First-principles data

1. (110) thortveitite-type indium disilicate surface, 5.2 Å film: LDA calculated band gap 1.89 eV